At the DFT-LDA level, calcium-doped wurtzite ZnS (16.7% of cation sites) (stress-free, Zn₄₀Ca₈S₄₈ SQS supercell, one configuration) (remark: not checked against measurements) shows a longitudinal sound speed along c at open circuit of 4.79 km/s.
At the HSE06 hybrid DFT level, wurtzite Al0.75Sc0.25N with B on 2.08% of the cation sites (stress-free, one quasi-random Al35Sc12BN48 cell) shows a longitudinal sound speed along c at open circuit of 9.35 km/s.
According to r2SCAN meta-GGA, boron-doped wurtzite AlN (4.17% of cation sites) ((0001) film, +1% biaxial strain, one Al₄₆B₂N₄₈ SQS) (remark: not checked against measurements) has a longitudinal sound speed along c at open circuit of 11.04 km/s.
At the DFT-LDA level, beryllium-doped wurtzite ZnO (8.33% of cation sites) ((0001) film, -2% biaxial strain, one Zn₄₄Be₄O₄₈ SQS) (remark: not checked against measurements) shows a longitudinal sound speed along c at open circuit of 7.14 km/s.
At the DFT-LDA level, Zn,O-codoped wurtzite Al₀.₆₇Sc₀.₃₃N with 8.33% of the cation sites occupied by Zn and 8.33% of the anion sites by O (stress-free, Al₂₈Sc₁₆Zn₄N₄₄O₄ SQS supercell, one configuration) shows a longitudinal sound speed along c at open circuit of 8.06 km/s.
At the DFT-LDA level, calcium- and hafnium-codoped wurtzite GaN, with 8.33% and 8.33% of cation sites occupied, respectively ((0001) film, -2% biaxial strain, one Ga₄₀Ca₄Hf₄N₄₈ SQS) (remark: not checked against measurements) shows a longitudinal sound speed along c at open circuit of 7.28 km/s.
At the r2SCAN meta-GGA level, gallium-doped wurtzite Al₀.₇₅Sc₀.₂₅N (33.3% of cation sites) (stress-free, Al₂₀Ga₁₆Sc₁₂N₄₈ SQS supercell, one configuration) shows a longitudinal sound speed along c at open circuit of 8.31 km/s.
According to DFT (PBEsol), wurtzite Ga0.75Sc0.25N with Lu on 4.17% of the cation sites (stress-free, one quasi-random Ga34Sc12Lu2N48 cell) (remark: not checked against measurements) has a longitudinal sound speed along c at open circuit of 6.80 km/s.